| Compound | Space group | Functional | Remark | Result |
|---|---|---|---|---|
| Tl5Cl2Br3 | C2/m | r2SCAN+rVV10 | doubtful | hole mass (harmonic mean over directions) 0.409 m_e |
| nickel aluminum sulfide NiAl2S4 | C2/m | BEEF-vdW | - | hole mass (harmonic mean over directions) 1.134 m_e; largest spin moment on one atom 1.251 μB |
| Cs2AcLaSeS3 | Pm | PBEsol | doubtful | hole mass (harmonic mean over directions) 0.779 m_e |
| CdMg3S2Te2 | Pm | GLLB-SC | doubtful | hole mass (harmonic mean over directions) 0.499 m_e |
| Na2CdSiS3Te | Cm | rev-vdW-DF2 | - | hole mass (harmonic mean over directions) 1.005 m_e |
| TlBr2I | P63/mmc | LDA | - | hole mass (harmonic mean over directions) 1.575 m_e; elastic constant C11 11.81 GPa; elastic constant C12 12.19 GPa; elastic constant C13 17.86 GPa; elastic constant C33 32.28 GPa |
| Mg2Zn3O5 | I-4m2 | LDA | - | hole mass (harmonic mean over directions) 0.877 m_e |
| RbAsTe2 | R3m | LAK | - | hole mass (harmonic mean over directions) 0.945 m_e |